Simulation summary

r²SCAN predicts that the (3 0 1) surface plane of ZrNb2Al4 in I4/mmm has a workfunction of 3.9 eV.